| Crystal | Case | Method | Remark | Surface energy (mean of both faces, relative to the crystal and free HF at 0 K) [J/m²] | Energy relative to the bulk monoclinic (P21/c) phase and free HF at 0 K [meV per cation] | Energy of the crystal that it was cut from relative to the bulk monoclinic (P21/c) phase [meV per cation] | Energy change from the bare film (per HF taken up, negative if favorable) [eV] |
|---|---|---|---|---|---|---|---|
| polar o-phase (Pca21) ZrO2 (100) film with 6 layers of metal ions and vacuum on both sides | c-axis polarization, 1 HF added to each side of the slab, in-plane cell area 26 Å² | HSE06 on r2SCAN+rVV10 geometries | not checked against measurements | 0.05 | 77.0 | 62.7 | -2.120 |